Computed values

hexagonal Al$_{0.75}$Sc$_{0.25}$N (layered, basal planes fixed flat) with site occupancies of 4.17% Si (cation) and 4.17% C (anion), stress-free, one quasi-random Al34Sc12Si2C2N46 cell by LDA (remark: not checked against measurements) → E − E$_{wz}$ 94.3 meV per formula unit